Computed values

Compound	Case	Theory	Remark	Result
otherwise H-covered Si(001)-2×1	band of the wag of SiH2 bonded to Cl and Si (one mode per cell) at the reacting site after the step SiH2Cl2(g) → SiH2Cl* + Cl* (at the two atoms of one dimer (bare Si and bare Si)), 2.4 nm² cell	r2SCAN+rVV10	the product may have lower forms	ω$_{harm}$ 802 1/cm; harmonic frequency ω of the deuterated analog (D for H) 609 1/cm
amorphous In-Ga oxide (In:Ga = 2:1)	O atom (bonded to 2 In and 1 Ga; 2.82 Å from the defect) at an O vacancy (charge +2; the missing O was bonded to 2 In and 2 Ga; nearest metals Ga at 2.2 Å, In at 2.6 Å, In at 2.7 Å, Ga at 2.7 Å and Ga at 3.4 Å)	r2SCAN	such values missed their lab check; a learned potential made the glass; the sign means little, as η is near 1	¹⁷O quadrupole coupling constant (C_Q) 3.56 MHz; asymmetry parameter of the nuclear quadrupole interaction 0.92
amorphous Ta$_2$O$_5$ with 4.7×10¹⁴ OH/cm²	reaction [C5H7O2]* + Ru(EtCp)2 → EtCp* + [C5H7O2]Ru(EtCp)* (Ru(EtCp)2 = bis(ethylcyclopentadienyl)ruthenium) at a full inhibitor layer of acetylacetone (enol) (bound by Hacac + OH* → C5H7O2* + H2O; 3.1 per nm²), A = 1.27 nm² per cell	optB88-vdW//r2SCAN+rVV10	not checked against measurements; a higher saddle may lie on the way; from a constrained structure, not a true saddle; one patch of a glass that a learned potential made; the constraint may raise the top; the slab has a lower form	transition-state level, with the zero of energy at the separated reactants 3.14 eV
Pca2₁ Hf$_{0.5}$Zr$_{0.5}$O$_2$ with 12.5% Lu on cation sites, compensated by vacancies on 3.12% of O sites	stress-free, one Hf$_{14}$Zr$_{14}$Lu$_4$O$_{62}$ SQS, most favourable unconstrained ferroelectric reversal path identified in a cell of 32 f.u.	HSE06 on r2SCAN+rVV10 geometries	not checked against measurements	polarization switching barrier 25.9 meV per formula unit
CH3CHCH adsorbed on Al-terminated Al3Ta(110)	-	RPBE//rev-vdW-DF2	the same calculation in rev-vdW-DF2 missed its lab check	E$_f$ (vs. CH$_4$(g), H$_2$(g)) 3.32 eV
amorphous InGaZnO4 of low density (5.53 g/cm³)	O atom (bonded to 3 In at 2.04 to 2.11 Å), defect-free, quenched sample 2	r2SCAN with semicore states	such values missed their lab check; a learned potential made the glass	¹⁷O quadrupole coupling constant (C_Q) 5.08 MHz
a single Mo adatom on one layer of pseudomorphic Ta on Mo(110)	-	RPBE	the same calculation in r2SCAN+rVV10 missed its lab check on metal adatoms; the added element's arrangement is assumed	adsorption energy referenced to the isolated gas-phase atom (negative if bound) -4.171 eV
CH3NHC adsorbed on Ir(111)	-	rev-vdW-DF2	this method missed its lab check	formation energy relative to CH$_4$(g), NH$_3$(g) and H$_2$(g) 1.15 eV